## SrAl2SnO6 in I-42m
DFT (PBEsol) results
formation energy from the elements: -2.52 eV per atom